Calculated properties

| Formula | Method | Remark | Result |
|---|---|---|---|
| the gas-phase reaction Ru(CO)4(PH3) → Ru(CO)4 + PH3 | PBE0-D3(BJ) | this method missed its lab check | reaction enthalpy for bond cleavage at 298 K 131.3 kJ mol⁻¹; entropy of reaction, ΔS_rxn (T = 298 K, P = 1 bar) 146 J/(mol K) |
| gas-phase reaction HfCl3(OAc) → HfCl3 + OAc | a collision-limit estimate on r2SCAN-D4//PBE0-D3(BJ) | not checked against measurements | common logarithm of an upper bound on the high-pressure-limit rate constant in s⁻¹ at 200 °C -37.0; common logarithm of an upper bound on the high-pressure-limit rate constant in s⁻¹ at 300 °C -27.2; common logarithm of an upper bound on the high-pressure-limit rate constant in s⁻¹ at 400 °C -20.3 |
| MoCl4 adsorbed on Si-terminated hexagonal MoSi2(10-11) | detailed balance with unit sticking on rev-vdW-DF2 | this method missed its lab check on binding energies; the surface itself rearranges; some starts fell apart, so it may be short-lived | log10(kd/s⁻¹) for desorption at 200 °C -7.9; log10(kd/s⁻¹) for desorption at 300 °C -3.4; log10(kd/s⁻¹) for desorption at 400 °C -0.3 |
| WO(CH3)F3 adsorbed on the W(110) surface | optB88-vdW//rev-vdW-DF2 | the same calculation in rev-vdW-DF2 missed its lab check; some starts fell apart, so it may be short-lived | formation energy (reference states: W(s), CH4(g), HF(g), H2O(g), H2(g)) -4.05 eV |